Within HISS, B2 rhodium aluminide is found to have a density of states within about 0.4 eV of the Fermi level of 0.181 states/eV per atom.

Within GGA-PBEsol, CuPd$_{3}$Pt$_{2}$ [#123] is found to have a density of states within about 0.4 eV of the Fermi level of 1.342 states/eV per atom.

Pd$_{3}$Te$_{2}$ [#155] was studied in TM, where its density of states within about 0.4 eV of the Fermi level equals 0.357 states/eV per atom.

Within DFT-LDA, Bi$_{2}$InSc$_{6}$S$_{3}$ [#12] (using the Sc$_{6}$InGa$_{2}$S$_{3}$ cell parameters) is found to have a density of states within about 0.4 eV of the Fermi level of 0.594 states/eV per atom.

Within HISS, ZrTi2CuCd2 [I4/mmm] (remark: doubtful: it relaxed to a cell whose proportions differ from the given one's by over 8%) is found to have a density of states within about 0.4 eV of the Fermi level of 0.360 states/eV per atom, a spin polarisation near the Fermi level of -7.69 % and a largest spin moment on one atom of 1.584 μB.

Within DFT-LDA, MoNb$_{5}$ [#65] is found to have a density of states within about 0.4 eV of the Fermi level of 1.225 states/eV per atom.

Within HSE03, Ni$_{2}$CoPt$_{6}$Mg$_{3}$ [#12] is found to have a density of states within about 0.4 eV of the Fermi level of 0.284 states/eV per atom, a spin polarisation near the Fermi level of -17.58 % and a largest spin moment on one atom of 2.604 μB.

Within GGA-PBEsol, RuFe$_{2}$YLa$_{2}$Si$_{6}$ [#12] is found to have a density of states within about 0.4 eV of the Fermi level of 0.688 states/eV per atom, a shear modulus (Hill average) of 52.04 GPa, a Young's modulus (Hill average) of 137.7 GPa, a highest zone-centre vibration of the computed cell of 414.7 cm⁻¹, an energy of mixing from La2YFe3Si6 and La2YRu3Si6 in the C2/m structure of 0.473 meV/atom and a Poisson's ratio (Hill average) of 0.323.

AlHf$_{2}$N [#12] was studied in r2SCAN+SOC, where its density of states within about 0.4 eV of the Fermi level equals 0.339 states/eV per atom.

Within DFT-LDA, AgPS [#62] is found to have a density of states within about 0.4 eV of the Fermi level of 0.080 states/eV per atom.

Cu$_{2}$P [#225] was studied in GGA-PBEsol, where its density of states within about 0.4 eV of the Fermi level equals 0.389 states/eV per atom.

ordered Ge$_{0.5}$Si$_{0.5}$NbSb [#115] was studied in r²SCAN, where its density of states within about 0.4 eV of the Fermi level equals 0.215 states/eV per atom.

Within r2SCAN+D3(BJ), ordered Ba$_{1.5}$Ca$_{2.5}$Cd [#1] is found to have a density of states within about 0.4 eV of the Fermi level of 1.067 states/eV per atom and an energy of mixing from Ca4Cd and Ba4Cd in the I4/m structure of 33.05 meV/atom.

Within GGA-PBEsol, HgZn$_{2}$AgMg$_{2}$ [#12] is found to have a density of states within about 0.4 eV of the Fermi level of 0.271 states/eV per atom, a shear modulus (Hill average) of 35.60 GPa, a Young's modulus (Hill average) of 92.34 GPa, a highest zone-centre vibration of the computed cell of 257.8 cm⁻¹, a Poisson's ratio (Hill average) of 0.297 and a longitudinal speed of sound in a polycrystal of 4.044 km/s.

Within GGA-PBEsol, Cu$_{2}$SrO$_{3}$ [#65] is found to have a density of states within about 0.4 eV of the Fermi level of 0.301 states/eV per atom.

VMg$_{2}$CaO$_{4}$ [#65] was studied in MS2 (remark: not the ground state), where its density of states within about 0.4 eV of the Fermi level equals 0.094 states/eV per atom, its spin polarisation near the Fermi level equals 97.91 % and its largest spin moment on one atom equals 2.570 μB.

Within r²SCAN, Sr2Pd2Au2SiGe3 [C2] is found to have a density of states within about 0.4 eV of the Fermi level of 0.420 states/eV per atom, a highest zone-centre vibration of the computed cell of 295.0 cm⁻¹ and an energy of mixing from SrPdAuSi2 and SrPdAuGe2 in the I-4m2 structure of -3.608 meV/atom.

Cu$_{2}$CdBaO$_{4}$ [#65] was studied in HISS, where its density of states within about 0.4 eV of the Fermi level equals 0.301 states/eV per atom and its highest zone-centre vibration of the computed cell equals 596.9 cm⁻¹.

Within optB86b-vdW, SnCrCd [#129] is found to have a density of states within about 0.4 eV of the Fermi level of 0.660 states/eV per atom and a largest spin moment on one atom of 3.243 μB.

Within HSEsol, Pd10CdIn [C2/m] (remark: doubtful) is found to have a density of states within about 0.4 eV of the Fermi level of 0.563 states/eV per atom.

AlAg$_{2}$YGd$_{2}$ [#107] was studied in optB86b-vdW+U, where its density of states within about 0.4 eV of the Fermi level equals 0.736 states/eV per atom, its spin polarisation near the Fermi level equals 19.63 % and its largest spin moment on one atom equals 6.991 μB.

Within MS2, TaTiC$_{2}$ [#99] is found to have a density of states within about 0.4 eV of the Fermi level of 0.276 states/eV per atom.

Within HSEsol, Rh$_{2}$FeTi$_{3}$ [#123] is found to have a density of states within about 0.4 eV of the Fermi level of 0.412 states/eV per atom.

Within HSE, Co$_{2}$LuGe$_{2}$ [#69] is found to have a density of states within about 0.4 eV of the Fermi level of 0.247 states/eV per atom.